Simulation summary

We ran r²SCAN on intermetallic Hf2PdCu3Al2 (P-4m2) and found that its NN Hf–Cu separation is 2.67 angstrom, its NN Cu–Al separation is 2.68 angstrom and its NN Pd–Al separation is 2.71 angstrom.